Computed values

tetragonal Ga8As5N3 (I4/mmm)
functional: r2SCAN
mass density: 6.456 g cm⁻³
avg. NN distance r_NN: 2.403 angstrom
unit-cell edge length a: 7.078 angstrom
lattice parameter c: 10.01 angstrom
mean interatomic distance between nitrogen and its 6 nearest neighbouring atoms: 2.435 angstrom
mean interatomic distance between arsenic and its 6 nearest neighbouring atoms: 2.554 angstrom

L12 TaCo3 (Pm-3m), Ga substituting for Ta, 1 in 8
functional: rVV10
average DOS within approximately ±0.4 eV of the Fermi level: 1.262 states/eV per atom

Zr4TiN5 (I4/m)
functional: PBEsol
elastic constant C33: 582.5 GPa
elastic constant C44: 127.3 GPa
Poisson's ratio (Voigt–Reuss–Hill average): 0.250
polycrystalline longitudinal sound velocity: 8.297 km s⁻¹
polycrystalline transverse sound velocity: 4.793 km s⁻¹
Debye temperature derived from elastic moduli: 704.8 K

orthorhombic MoHfSi (Pnma), neutral Mo-site vacancy (V_{Mo}), 24-atom cell
functional: PBEsol+DMFT
largest persistent d-electron local moment in the paramagnet: 0.107 μB
maximum instantaneous local moment of a d shell: 1.751 μB

monoclinic aluminum sulfide (C2/m), neutral Al-on-S antisite defect (Al_{S}) (site 3 of 3), 60-atom cell, Al-rich
functional: r2SCAN
defect formation enthalpy ΔH_f: 2.4 eV

Nb3WV2C6 (Pm), Ta substituting for Nb (site 3 of 3), 1 in 6
functional: PBEsol
average DOS within approximately ±0.4 eV of the Fermi level: 0.438 states/eV per atom

ZrAgAl (P-6m2), (11-20) surface, 9.0 Å film
functional: r2SCAN+rVV10+SOC
average DOS within approximately ±0.2 eV of the Fermi level: 0.889 states/eV per atom

monoclinic Sr2CN2ClBr (Cm), Ga incorporated on the C sublattice (Ga_{C}), 25% Ga
functional: PBEsol
total spin moment m_s of the cell: 1 μB
highest spin moment of any atom: 0.324 μB

monoclinic AlCu4 (P2_1/m)
functional: r2SCAN
closest atom–atom distance: 2.541 angstrom

NiLu, (010)-cut slab, about 8 Å thick
functional: BEEF-vdW
calculated VBM–CBM gap: 0.0 eV

monoclinic Zr4Se3Te5 (Pm), nanosheet, 1 layer
functional: r2SCAN+D3(BJ)
work function Φ: 4.9 eV

monoclinic HgCd4S2TeSe2 (Cm)
functional: PET-OMAD-S (machine-learned potential)
incompressibility: 51 GPa

trigonal Cu2Pt3 (P-3m1), (10-10)-oriented surface, 4.7 Å film
functional: SevenNet-0 (machine-learned potential)
surface energy σ: 1.9 J m-2

triclinic VZnO3 (P-1), (001)-oriented surface, 5.0 Å film
functional: r2SCAN
net spin moment: 0.2 μB per atom

tetragonal GaMn2Mo (P4/mmm), W incorporated on the Mo sublattice (W_{Mo}), 25% W
functional: PBEsol+DMFT
largest persistent d-electron local moment in the paramagnet: 0.643 μB
maximum instantaneous local moment of a d shell: 2.063 μB

monoclinic AgCsTeS3 (P2_1/c)
functional: PBEsol
Voigt–Reuss–Hill shear modulus: 10.80 GPa
Hill Young's modulus E_H: 26.96 GPa
Poisson's ratio (Voigt–Reuss–Hill average): 0.248
polycrystalline longitudinal sound velocity: 2.664 km s⁻¹
polycrystalline transverse sound velocity: 1.543 km s⁻¹

tetragonal MoW4Nb5 (P4/mmm)
functional: r2SCAN
average DOS within approximately ±0.2 eV of the Fermi level: 0.663 states/eV per atom

LaSi2TaO8 (I-4), Cl substituting for O (site 2 of 2), 1 in 32
functional: vdW-DF-C09
total spin moment m_s of the cell: 1 μB
highest spin moment of any atom: 0.530 μB

tetragonal Ag2Mo5 (I4/mmm), Cu incorporated on the Ag sublattice (Cu_{Ag}), 1 in 10
functional: HSE06
remark: doubtful: the cells may differ in a second way, such as a distortion that only some of them made, so their differences needn't come from the stated change
energy of substitution: -0.8 eV

MgCu2SiSe4 (Pmn21), Pd substituting for Cu, 1 in 8
functional: RS-DDH
calculated highest occupied to lowest unoccupied eigenvalue gap: 1.056 eV
total spin moment m_s of the cell: 1 μB
highest spin moment of any atom: 0.497 μB

rhombohedral InSbGeTe4 (R3m), neutral Sb-site vacancy (V_{Sb}), 28-atom cell, from the pure elements
functional: LDA
remark: doubtful: it includes the strain energy of another functional's geometry
defect formation enthalpy ΔH_f: 2.0 eV

trigonal Zn6S5Se (P31m), (10-10)-oriented surface, 5.7 Å film
functional: LDA
remark: doubtful: it includes the strain energy of another functional's geometry
surface energy σ: 0.6 J m-2

monoclinic TiLi2KCsSe4 (P2)
functional: LMBJ
hole conductivity effective mass (directional harmonic mean): 1.278 m0

trigonal rubidium indium molybdate (P-3m1), S incorporated on the O sublattice (S_{O}) (1-fold site), 1 in 24
functional: PBEsol
calculated largest eigenvalue gap in the neighborhood of the Fermi level: 3.195 eV
calculated highest occupied to lowest unoccupied eigenvalue gap: 3.195 eV

tetragonal CrPO5 (P4/n)
functional: HSE06
calculated VBM–CBM gap: 3.4 eV

cubic SnC2N4 (Pn-3m)
functional: HSE06
calculated VBM–CBM gap: 5.2 eV

trigonal MnTlSbI6 (P312), neutral interstitial Li atom (Li_{i}), 27-atom cell, from the pure elements
functional: PBEsol
defect formation enthalpy ΔH_f: -0.8 eV

La6RuTe5 (C2/m), (100) surface, 11.0 Å film
functional: r2SCAN
average DOS within approximately ±0.2 eV of the Fermi level: 0.700 states/eV per atom

monoclinic Ge5SiC2 (Pm)
functional: PET-OMat-S (machine-learned potential)
cell volume per atom: 18 Å3/atom

orthorhombic TiZr2N (Immm)
functional: MACE-MPA-0 (machine-learned potential)
cell volume per atom: 17 Å3/atom

monoclinic ZnAg2SiO4 (Pc), Cr incorporated on the Si sublattice (Cr_{Si}), 1 in 4
functional: HSE06
energy of substitution: 3.5 eV

tetragonal Pt4Ti4GeSi3 (I-42m), Pb incorporated on the Si sublattice (Pb_{Si}) (site 2 of 2), 1 in 6
functional: HSE06
remark: doubtful: it includes the strain energy of another functional's geometry
energy of substitution: 1.7 eV